Simulation summary

When a Zn atom (neighbours O at 1.99, 2.00 and 2.17 Å; H at 1.73 Å; nearest metal Zn at 2.72 Å; 1.73 Å from the defect) at an O vacancy holding one H (charge -1; as H on metal; the missing O was bonded to 2 In and 2 Zn; nearest metals Zn at 1.8 Å, In at 2.1 Å, Zn at 2.1 Å, In at 2.4 Å and Ga at 3.3 Å) in amorphous InGaZnO4 (cooled at 270 K/ps) is calculated with r2SCAN ΔSCF (remark: not checked against measurements; a learned potential made the glass; it may ionize in a larger cell; metals trap two of the electrons, and in HSE06 such forms are almost never as stable as charge +1; without the cell's charged background, about 0.2 eV higher per unit of positive charge), the Zn 2p BE shift vs. mean Zn BE of the defect-free film is 0.25 eV.
When the gas-phase reaction AlEt3(OMe2) → AlEt3 + Me2O is calculated with CCSD(T)//PBE0-D3(BJ), the bond dissociation enthalpy, ΔH_298 is 87.7 kJ/mol.
We ran RPBE on rescaled r2SCAN geometries on a freestanding [110]-oriented nanowire, 0.6 nm in diameter, of TiAl (P4/mmm, #123) (indices of the four-atom cell, 5 atoms per repeat, as Al3Ti2) (remark: this method missed its lab check on elements' work functions) and found that its work function is 4.10 eV.
We ran r2SCAN+rVV10 on wurtzite GaN with Y on 4.17% of the cation sites (stress-free, one quasi-random Ga46Y2N48 cell) and found that its density is 6.080 g cm⁻³, its effective polar phonon frequency perpendicular to the c axis is 546 cm^-1 and its effective polar optical phonon frequency parallel to the c axis is 518 cm^-1.